DFT results

| Formula | Symmetry | Case | experiment | Method | Remark | Result |
|---|---|---|---|---|---|---|
| GdAu | Cmcm | 197Au Mössbauer spectrum | - | DFT (r2SCAN) | - | Au quadrupole splitting 2.02 mm/s; zz component of the Au electric-field-gradient tensor in its principal axis system 19.0 ×10²¹ V/m²; EFG asymmetry (Au) 0.15 |
| Cu3PSe4 (copper selenophosphate) | No. 31 | H_i center | - | hybrid DFT (HSE06) | - | (+/-) defect level above the top of the valence band 0.21 eV; (+/-) defect level below the bottom of the conduction band 0.85 eV |
| ordered ZnSe0.2S0.8 | No. 156 | negative charge carriers (e⁻) | - | r2SCAN with spin–orbit coupling | - | Seebeck coefficient (1e+18 cm⁻³ doping, 300 K) -280 μV/K; Seebeck coefficient (1e+19 cm⁻³ doping, 300 K) -110 μV/K; Seebeck coefficient (1e+20 cm⁻³ doping, 300 K) -31 μV/K |
| pyrochlore Pt2In2O7 | - | negative charge carriers (e⁻) | - | HSE06 with spin–orbit coupling | - | Seebeck coefficient (1e+21 cm⁻³ doping, 900 K) -172 μV/K |
| TaNbRhIr | No. 119 | Mössbauer signal from 193Ir nuclei | - | DFT (r2SCAN) | - | Ir quadrupole splitting 0.13 mm/s; zz component of the Ir electric-field-gradient tensor in its principal axis system 0.86 ×10²¹ V/m²; EFG asymmetry (Ir) 0.00 |
| Ti7As2S2 | Imm2 | - | - | DFT (r2SCAN) | - | elastic modulus c44 61.2 GPa |
| Ge (germanium) | - | Se_Ge center | Ge (Fd-3m): defect level above the valence band = 0.22 eV (single crystal, for Se, double donor, singly ionised Se+ level, Fermi level spectroscopy), defect level below the conduction band = 268 meV, or 0.268 eV (for Se, double donor, neutral state D0 (0/+), substitutional), defect level below the conduction band = 0.28 eV (for Se, 300 K, donor), defect level below the conduction band = 0.3 eV (for Se, donor) | hybrid DFT (HSE06) | further charges may be stable | (2+/+) defect level above the top of the valence band 0.25 eV; (2+/+) defect level below the bottom of the conduction band 0.52 eV; (+/0) defect level above the top of the valence band 0.59 eV; (+/0) defect level below the bottom of the conduction band 0.17 eV |
| KAgVBr6 | No. 5 | - | - | r2SCAN+U+rVV10 shifted to the HSE06 gap | - | α_dir(589 nm) 17 per μm |
| Pb2PdBr6 | No. 14 | - | - | r2SCAN with spin–orbit coupling | The undoped crystal's own electrons and holes change the coefficient by 10 μV/K or more up to 10¹⁸ per cm³ at 900 K, and the second set's often at heavier doping and lower temperature too. Those values hang on the gap, and on giving electrons and holes the same relaxation time. r2SCAN usually makes a gap too narrow. HSE06 gives these bands a gap of 2.34 eV | intrinsic S at 900 K -25 μV/K |
| a-Al0.9Y0.1O0.91N0.39 on GaN | - | - | - | DFT (r2SCAN) | a learned potential made the glass | insulator density 3.311 g/cm³; high-frequency dielectric constant of the insulator 3.376 |
| Ba2MgAu | P4/mmm | - | - | DFT (r2SCAN) | - | zz component of the Au electric-field-gradient tensor in its principal axis system -7.26 ×10²¹ V/m² |
| BaPdTeO6 | P312 | La on Ba's site, in equilibrium with the phases into which the crystal would decompose | - | r2SCAN with HSE06 band edges | further charges may be stable | defect formation enthalpy with the Fermi energy at midgap 0.19 eV |
| MgOs3B4 | Cmcm | holes | - | r2SCAN with spin–orbit coupling | The undoped crystal's own electrons and holes change the coefficient by 10 μV/K or more up to 10²¹ per cm³ at 300 K, up to 10²¹ at 600 K and up to 10²¹ at 900 K, and the second set's often at heavier doping and lower temperature too. Those values, of which some even have their sign reversed, hang on the overlap, and on giving electrons and holes the same relaxation time. r2SCAN can close a real gap. HSE06 gives these bands no gap | Seebeck coefficient (1e+20 cm⁻³ doping, 600 K) 0 μV/K; Seebeck coefficient (1e+21 cm⁻³ doping, 600 K) -4 μV/K |
| Sr4Au2Bi5 | P2/m | - | - | r2SCAN+rVV10 | - | zz component of the Au electric-field-gradient tensor in its principal axis system 39.3 ×10²¹ V/m²; EFG asymmetry (Au) 0.54; magnitude of e²qQ/h at the Au site 519 MHz; highest nuclear quadrupole resonance frequency of gold 272 MHz |
| PbFI on Bi2Te2Se | - | - | - | r2SCAN+rVV10 | - | interface dipole potential step -0.075 eV |
| BaSr2O3 | No. 164 | K_Ba center, at the allowed chemical potentials that minimize its formation energy | - | r2SCAN with HSE06 band edges | further charges may be stable | defect formation energy ΔH_D,q (q = -1, E_F = E_V) 1.32 eV |